DFT results

ZrW₂TiC₄ in C2/m, +1.6% (001) biaxial strain
functional: DFT-r2SCAN
longest Ti bond length in the first coordination shell: 2.232 Å
relative change in the (001) interplanar spacing: -1.147 %

Ti3VN4 in Cmmm, -2.25% biaxial strain in the (001) plane
functional: DFT-r2SCAN
longest Ti bond length in the first coordination shell: 2.099 Å
relative change in the (001) interplanar spacing: 1.445 %

ordered Ti₀.₅Zr₀.₅O₂ in C2/m, under uniaxial strain of -3% in the [001] direction
functional: DFT-r2SCAN
longest Ti bond length in the first coordination shell: 2.145 Å
⟨ε⊥⟩: 0.967 %

B19 TiPd in Pmma
functional: DFT-r2SCAN
longest Ti bond length in the first coordination shell: 3.027 Å

Ti₃Co₇ in C2/m, at p = 5 GPa
functional: DFT-r2SCAN
longest Ti bond length in the first coordination shell: 2.808 Å
relative volume change: -2.106 %

BaTiO₃ (BTO) in Amm2
functional: DFT-HSE06
longest Ti bond length in the first coordination shell: 2.229 Å

Ca4TiN4 in P-1, -2% uniaxial strain along [001]
functional: DFT-r2SCAN
longest Ti bond length in the first coordination shell: 1.968 Å
⟨ε⊥⟩: 0.696 %

ordered Zr₀.₂₅Ti₀.₇₅O₂ in Pm, under uniaxial strain of -1.2% in the [010] direction
functional: DFT-r2SCAN
longest Ti bond length in the first coordination shell: 2.076 Å
⟨ε⊥⟩: 0.208 %

Cu₃AgTiTe₄ in I222, -0.8% (001) biaxial strain
functional: DFT-r2SCAN
longest Ti bond length in the first coordination shell: 3.092 Å
relative change in the (001) interplanar spacing: 0.834 %

TiPtTe₄ in P2/m, at p = 4 GPa
functional: r²SCAN+D3(BJ)
longest Ti bond length in the first coordination shell: 2.750 Å
relative volume change: -7.995 %

TaCo₆Ti₅ in Cmmm, at p = 5 GPa
functional: DFT-PBEsol
longest Ti bond length in the first coordination shell: 2.572 Å
relative volume change: -2.553 %

Ti2CuAl in Pmmm, at 16 GPa
functional: DFT-r2SCAN
longest Ti bond length in the first coordination shell: 2.762 Å
relative volume change: -9.706 %

Ti₂ZnGa₃ in Cmmm
functional: DFT-r2SCAN
longest Ti bond length in the first coordination shell: 2.926 Å

Ti₂WAl₂ in C2/m, at p = 5 GPa
functional: DFT-r2SCAN
longest Ti bond length in the first coordination shell: 3.302 Å
relative volume change: -3.177 %